Computed values

At the r²SCAN level, a neutral missing uranium atom in UMgBa2O6 (space group Fm-3m) (U-rich) shows a formation enthalpy of 18.97 eV.
According to r²SCAN, a neutral missing vanadium atom in V2C (vanadium hemicarbide) (space group P-3m1) (V-rich) has a formation enthalpy of 4.95 eV.